1. cleavage of the Sc–O bond of the scandium silicate cluster model Sc(OH)2(H2O)-OSi(OH)3 by HF2⁻ in water, pathway with the entering group first bound to the metal, at 1 M etchant with 3 more explicit waters: ωB97M-V/C-PCM//B3LYP-D4 (remark: this method missed its lab check; includes the metal's uptake of water; the metal may hold too few waters; forms with a further bridge, which can be much lower, were left out) free energy of the pre-reaction complex with respect to the isolated reactants at 25 °C -75.9 kJ/mol, activation free energy from the separated reactants to the first transition state (Sc–F bond formation) at 25 °C -52.7 kJ/mol, free-energy difference at 25 °C (first intermediate, with the bond intact and a non-water entering group attached to the metal, minus separated reactants) -109.9 kJ/mol, ΔG of TS2 vs. separated reactants (Sc–F formation, 25 °C) -73.4 kJ/mol, relative free energy of the bond-intact second intermediate bearing a new non-aqua ligand on the metal (25 °C, sum of isolated reactants set to zero) -131.8 kJ/mol, Gibbs free energy of TS3 (2 H transfers) relative to the separated reactants at 25 °C -106.9 kJ/mol
2. water-induced Si–O bond rupture in a low-κ organosilicate modeled as a Si(CH3)(OH)2-OSiH3 cluster in aqueous solution, in neat water with 2 additional explicit waters, associative route: LC-ωPBE-D3(BJ)/SMD//B3LYP-D4 (remark: this method missed its lab check) free energy of the pre-reaction complex with respect to the isolated reactants at 25 °C 18.2 kJ/mol, relative Gibbs free energy of TS1 (Si-O bond forming and 2 H transfers, 25 °C, separated reactants set to zero) 109.8 kJ/mol, G_rel of the 1st intermediate (adduct, T = 25 °C, referenced to separated reactants) 110.1 kJ/mol, second-intermediate free energy referenced to the free reactants (adduct, 25 °C) 60.8 kJ/mol, relative Gibbs energy of transition state 3 (Si-O cleavage and 3 H transfers, separated reactants = 0, 25 °C) 115.9 kJ/mol, product-complex free energy at 25 °C, referenced to the free reactants 31.4 kJ/mol
3. the aqueous oxidation of the Si-H bond of Si(SiH3)2F-H (a cluster model of silicon) by peracetic acid with HF, 3 further explicit waters, etchant at 1 mol/L, its parts already together, multistep oxidation: LC-ωPBE-D3(BJ)/SMD//B3LYP-D4 (remark: this method missed its lab check) free energy of the pre-reaction complex with respect to the isolated reactants at 25 °C 19.2 kJ/mol, free energy of the adduct intermediate relative to the isolated reactants at 25 °C 33.4 kJ/mol, ΔG of TS2 relative to the separated reactants (H–O formation, Si–H and O–O cleavage, 2 H transfers, 25 °C) 113.3 kJ/mol, product-complex free energy at 25 °C, referenced to the free reactants -430.7 kJ/mol
4. aqueous-phase oxidation of the silicon–germanium bond in Si(GeH3)2(OH)-GeH3 (a model cluster for SiGe) using H2O2 as the oxidant along with HF, 1 mol dm⁻³ preassociated etchant, 3 further water molecules treated explicitly, oxidation in more than one elementary step: ωB97M-V/SMD//B3LYP-D4 (remark: this method missed its lab check) free energy of the pre-reaction complex with respect to the isolated reactants at 25 °C 20.5 kJ/mol, relative Gibbs free energy of TS1 (Si-O bond forming and 2 H transfers, 25 °C, separated reactants set to zero) 81.4 kJ/mol, free energy of the adduct intermediate relative to the isolated reactants at 25 °C 38.7 kJ/mol, product-complex free energy at 25 °C, referenced to the free reactants -434.1 kJ/mol
5. H3PO4 attack on a SiF3-NHCH3 cluster representing SiCN with Si–N bond rupture in aqueous medium, explicit solvation by 3 further H2O, 1 mol dm⁻³ etchant, by an associative mechanism: LC-ωPBE-D3(BJ)/SMD//B3LYP-D4 (remark: this method missed its lab check) free energy of the pre-reaction complex with respect to the isolated reactants at 25 °C 31.8 kJ/mol, G_rel of the 1st intermediate (adduct, T = 25 °C, referenced to separated reactants) 10.3 kJ/mol, relative Gibbs energy of TS2 (2 H transfers, 25 °C, separated reactants = 0) 12.6 kJ/mol, second-intermediate free energy referenced to the free reactants (adduct, 25 °C) -48.6 kJ/mol, free energy of the Si–O bond-forming transition state TS3 relative to the isolated reactants at 25 °C -33.5 kJ/mol, free energy of adduct intermediate IM3 with respect to the isolated reactants at 25 °C -68.1 kJ/mol
6. aqueous oxidation of the Ge-Ge bond of GeH3-GeH3 (a cluster model of germanium) by H2O2 with F⁻, concerted oxidation pathway, 3 extra explicit waters, 1 mol L⁻¹ pre-associated etchant: PBE0-D3(BJ)/SMD//B3LYP-D4 (remark: this method missed its lab check) free energy of the pre-reaction complex with respect to the isolated reactants at 25 °C 18.9 kJ/mol, transition-state Gibbs free energy relative to separated reactants, formation of 2 Ge-O bonds with Ge-Ge and O-O cleavage and H transfer at 25 °C 152.7 kJ/mol, product-complex free energy at 25 °C, referenced to the free reactants -310.7 kJ/mol
7. aqueous cleavage of the Si-C bond of SiF3-CH2OH (a cluster model of a low-k film, as made or after a plasma) by water, in neat water with 3 additional explicit waters, associative route: DLPNO-CCSD(T)/CBS//B3LYP-D4 plus ωB97M-V/SMD solvation (remark: this method missed its lab check) free energy of the pre-reaction complex with respect to the isolated reactants at 25 °C 21.4 kJ/mol, Gibbs free energy difference ΔG at 25 °C of transition state 1 (Si-O formation accompanied by H transfer) with respect to the sum of the isolated reactants 53.3 kJ/mol, free energy of the adduct intermediate relative to the isolated reactants at 25 °C 20.1 kJ/mol, relative free energy of the second TS (reference: separated reactants), Si–O bond forming and Si–C bond breaking with transfer of H, 25 °C 146.2 kJ/mol, product-complex free energy at 25 °C, referenced to the free reactants -85.8 kJ/mol
8. water-induced Ge–Ge bond scission in the Ge(GeH3)(OH)2-GeH3 cluster model of germanium in aqueous solution, direct path (no adduct), 1 extra explicit water, pure water: r²SCAN-D4/SMD//B3LYP-D4 (remark: this method missed its lab check) free energy of the pre-reaction complex with respect to the isolated reactants at 25 °C 9.3 kJ/mol, transition-state Gibbs energy measured from the separated reactants, for formation of the Ge-O bond, breaking of the Ge-Ge bond and transfer of H, 25 °C 146.0 kJ/mol, product-complex free energy at 25 °C, referenced to the free reactants 4.7 kJ/mol
9. HF2⁻-mediated aqueous cleavage of the Ge-Ge bond of Ge(OH)-Ge at a cage corner, in a ten-atom germanium cluster model capped with H mimicking a (111) face, explicit solvation by 3 further H2O, 1 mol dm⁻³ etchant, by an associative mechanism: PBE0-D3(BJ)/SMD//B3LYP-D4 (remark: this method missed its lab check) free energy of the pre-reaction complex with respect to the isolated reactants at 25 °C 19.2 kJ/mol, Gibbs free energy difference ΔG at 25 °C of transition state 1 (Ge-F formation accompanied by H transfer) with respect to the sum of the isolated reactants 99.5 kJ/mol, G_rel of the 1st intermediate (adduct, T = 25 °C, referenced to separated reactants) 96.8 kJ/mol, free energy of intermediate 2, with the bond cleaved and a new group on the centre, relative to the isolated reactants at 25 °C 112.8 kJ/mol, Gibbs free energy of intermediate 3 (bond cleaved, new group on the central atom) relative to the separated reactants at 25 °C 133.8 kJ/mol, product-complex free energy at 25 °C, referenced to the free reactants 43.4 kJ/mol
10. oxidation by H2O2(aq) combined with H3O⁺ of the indium-phosphorus bond in the In(OH)2(H2O)-PH2 cluster used to model InP, 1 mol dm⁻³ preassociated etchant, 3 further water molecules treated explicitly, oxidation in more than one elementary step: LC-ωPBE-D3(BJ)/SMD//B3LYP-D4 (remark: this method missed its lab check; includes the metal's uptake of water; the metal may hold too few waters) free energy of the pre-reaction complex with respect to the isolated reactants at 25 °C -56.4 kJ/mol, Gibbs energy of the third transition state relative to the separated reactants (In-O forms and In-P breaks, 25 °C) -341.6 kJ/mol
11. aqueous cleavage of the Si-O bond of Si(OH)2-O in the ring Si(OH)2O(SiH2O)4 (a cluster model of SiO2) by two HF, associative mechanism, 3 additional explicit waters, preformed etchant complex at 1 mol/L: LC-ωPBE-D3(BJ)/SMD//B3LYP-D4 (remark: this method missed its lab check) free energy of the pre-reaction complex with respect to the isolated reactants at 25 °C 27.4 kJ/mol, relative Gibbs free energy of TS1 (Si-F bond forming and 2 H transfers, 25 °C, separated reactants set to zero) 53.4 kJ/mol, G_rel of the 1st intermediate (adduct, T = 25 °C, referenced to separated reactants) 39.3 kJ/mol, Gibbs free energy of the second transition state (H transfer) relative to the separated reactants at 25 °C 44.0 kJ/mol, second-intermediate free energy referenced to the free reactants (adduct, 25 °C) 39.6 kJ/mol, product-complex free energy at 25 °C, referenced to the free reactants 18.9 kJ/mol
12. the aqueous cleavage of the Ge-Ge bond of GeH(OH)2-GeH3 (a cluster model of germanium) by water (helped by H3PO4), 3 further explicit waters, etchant at 1 mol/L, direct path with no adduct: r²SCAN-D4/SMD//B3LYP-D4 (remark: this method missed its lab check) free energy of the pre-reaction complex with respect to the isolated reactants at 25 °C 5.7 kJ/mol, G(TS1) − G(separated reactants) for Ge–O formation, Ge–Ge cleavage and H transfer at 25 °C 141.3 kJ/mol, free energy at 25 °C of the bond-cleaved intermediate with a new group on the centre, relative to the isolated reactants 131.7 kJ/mol, relative Gibbs energy of TS2 (2 H transfers, 25 °C, separated reactants = 0) 127.9 kJ/mol, product-complex free energy at 25 °C, referenced to the free reactants 10.7 kJ/mol